single Cu adatom on the W_0.75Ta_0.25 top layer of W(110)
functional: GGA-PBEsol
remark: not checked against measurements; the added element's arrangement is assumed
adatom migration barrier for hopping in the most favorable direction: 0.495 eV

single Cu adatom on the Mo_0.75Sb_0.25 top layer of Mo(110)
functional: RPBE
remark: not checked against measurements; the added element's arrangement is assumed
adatom migration barrier for hopping in the most favorable direction: 0.550 eV
exchange-mechanism migration barrier of the adatom at the surface: 0.562 eV

Ti/Cu(110) (single adatom)
functional: RPBE
remark: the same calculation in r2SCAN+rVV10 missed its lab check on barriers; the adatom is metastable, as it's lower once it enters or rearranges the surface
adatom migration barrier for hopping in the most favorable direction: 0.170 eV
hopping diffusion barrier along the second easiest direction: 1.468 eV
exchange-mechanism migration barrier of the adatom at the surface: 0.086 eV

Bi monomer on monolayer MoS2
functional: GGA-PBEsol
remark: the same calculation in r2SCAN+rVV10 missed its lab check on barriers; the program warned about an electronic state
adatom migration barrier for hopping in the most favorable direction: 0.059 eV

a single Ru adatom on two layers of pseudomorphic Au on Ru(0001)
functional: r2SCAN+rVV10
remark: not checked against measurements; the adatom is metastable, as it's lower once it enters or rearranges the surface; the added element's arrangement is assumed
adatom migration barrier for hopping in the most favorable direction: 0.297 eV

Ir/Rh(100) (single adatom)
functional: GGA-PBEsol
remark: the same calculation in r2SCAN+rVV10 missed its lab check on barriers; functionals disagree on its spin
adatom migration barrier for hopping in the most favorable direction: 1.242 eV
exchange-mechanism migration barrier of the adatom at the surface: 1.008 eV

single Co adatom on a 2-ML pseudomorphic Cu film on Co(0001)
functional: r2SCAN+rVV10
remark: not checked against measurements; the added element's arrangement is assumed
adatom migration barrier for hopping in the most favorable direction: 0.017 eV

single Cu adatom on 1.5% biaxially tensile-strained Ta(110)
functional: RPBE
remark: not checked against measurements
adatom migration barrier for hopping in the most favorable direction: 0.292 eV

Ir monomer on bare InP(110)
functional: r2SCAN+rVV10
remark: this method missed its lab check on barriers; the adatom is metastable, as it's lower once it enters or rearranges the surface; it may sink or react before it hops; a lower route may have been missed; it lies within the top layers, so is no ordinary adatom
adatom migration barrier for hopping in the most favorable direction: 1.727 eV

one Ir adatom on Ir(111) with substitutional Zr at x = 0.25 in the first atomic layer
functional: GGA-PBEsol
remark: not checked against measurements; functionals disagree on its spin; the added element's arrangement is assumed
adatom migration barrier for hopping in the most favorable direction: 0.838 eV
exchange-mechanism migration barrier of the adatom at the surface: 1.272 eV